Simulation summary

When a C atom (in C2H5Ga; bonded to 3 H and C) of reacted GaEt3 (split into C2H5Ga (on Ir) and 2 × C2H5 (on Ir)) on pristine iridium (111) substrate (coverage 0.98 × 10¹⁴ cm⁻²) is calculated with r²SCAN ΔSCF on r²SCAN+rVV10 geometries (remark: not checked against measurements; other products may be lower), the initial-state part of the C 1s shift (relative to C bonded to 3 H and C in gaseous GaEt3, after adding the adsorbate-free surface's work function) is 1.36 eV. When a C atom (in C12H10Co2O6; bonded to O and Co; one of 4 alike) of reacted dicobalt hexacarbonyl tert-butylacetylene (rearranged) on HfO2(-111) (monoclinic, clean surface) (coverage 0.76 × 10¹⁴ cm⁻²) is calculated with r²SCAN ΔSCF on r²SCAN+rVV10 geometries (remark: not checked against measurements; other products may be lower), the initial-state part of the C 1s shift (relative to C bonded to O and Co in gaseous CCTBA, a mean over 6 such atoms) is 0.99 eV. We ran PBEsol ΔSCF on HSE06 geometries on a C atom (bonded to 1 C at 1.34 Å and 3 Si at 1.96 to 1.99 Å; bonded to the added C; 0.2 Å into the 4H-SiC from the interface) at interstitial C (charge +1; spin moment 1 μB; 1.1 Å into the amorphous SiO2 from the interface) in a stack of SiO2/4H-SiC(1-100) (remark: atoms' shifts narrowly missed their lab check; one small model of the interface; includes a wider rearrangement of the stack; atoms move off their sites) and found that its initial-state part of the C 1s shift (relative to the mean line inside the 4H-SiC without the defect) is 2.14 eV and its final-state (screening) part of the C 1s shift (relative to the mean line inside the 4H-SiC without the defect) is 0.51 eV. We ran r²SCAN ΔSCF on r²SCAN+rVV10 geometries on a C atom (bonded to H and 2 C; one of 2 alike) of intact adsorbed benzotriazole on bare Si(100) slab with p(2×2) dimer buckling (coverage 0.85 × 10¹⁴ cm⁻²) (remark: not checked against measurements) and found that its initial-state part of the C 1s shift (relative to C bonded to H and 2 C in gaseous benzotriazole, a mean over 2 such atoms) is 1.29 eV. We ran r²SCAN ΔSCF on carbon on the oxygen site neighboring beryllium on the gallium site (CO–BeGa) in monoclinic gallium oxide (charge +1, on the O site with 3 Ga at 1.84 to 1.94 Å and the Ga site with 4 O at 1.84 to 1.87 Å, atom: C with 1 O at 1.28 Å, 1 Be at 1.68 Å and 1 Ga at 2.04 Å, part of the defect) (remark: such values missed their lab check) and found that its initial-state part of the C 1s shift (relative to interstitial C at charge +4) is -5.91 eV. When a C atom (bonded to H, 2 C and Hf; one of 5 alike) of intact adsorbed HfCp(NMe2)3 on pristine aluminum (111) substrate (coverage 0.91 × 10¹⁴ cm⁻²) is calculated with r²SCAN ΔSCF on r²SCAN+rVV10 geometries (remark: not checked against measurements), the initial-state part of the C 1s shift (relative to C bonded to H, 2 C and Hf in gaseous HfCp(NMe2)3, after adding the adsorbate-free surface's work function) is 1.48 eV. When a C atom (bonded to 3 H and C; one of 3 alike) of intact adsorbed tBuCOOH on Ru(0001), with a quarter layer of O in hcp hollows (2×2) (coverage 0.99 per nm²) is calculated with r²SCAN ΔSCF on r²SCAN+rVV10 geometries (remark: not checked against measurements), the initial-state part of the C 1s shift (relative to C bonded to 3 H and C in gaseous tBuCOOH, a mean over 3 such atoms, after adding the adsorbate-free surface's work function) is 0.89 eV. When a C atom (bonded to N and Al of the surface) of reacted CF2 (split into C (on Al and N) and 2 × F (on Al)) on AlN (0001) face with adsorbed fluorine (F/top-layer Al atomic ratio = 0.75) (coverage 1.00 × 10¹⁴ cm⁻²) is calculated with r²SCAN ΔSCF on r²SCAN+rVV10 geometries (remark: not checked against measurements; the slab has an unscreened polarization field; other products may be lower), the initial-state part of the C 1s shift (relative to C bonded to 2 F in gaseous CF2) is -2.16 eV. We ran r²SCAN ΔSCF on r²SCAN+rVV10 geometries on a C atom (in C2H5Al; bonded to 3 H and C) of reacted AlEt3 (split into C2H5Al (on Pd) and 2 × C2H5 (on Pd)) on bare Pd(111) (coverage 0.95 per nm²) (remark: not checked against measurements; other products may be lower) and found that its initial-state part of the C 1s shift (relative to C bonded to 3 H and C in gaseous AlEt3, after adding the adsorbate-free surface's work function) is 1.12 eV.